Simulation summary

1. cubic AgSe(110) (space group No. 216), 19.0 Å slab: revPBE+D3(BJ) (remark: doubtful: it includes the strain energy of another functional's geometry) surface energy 0.58 J/m2
2. orthorhombic ZrNiSi2(100) (space group No. 31), 5.8 Å slab: PBE (remark: doubtful: it includes the strain energy of another functional's geometry) surface energy 1.37 J/m2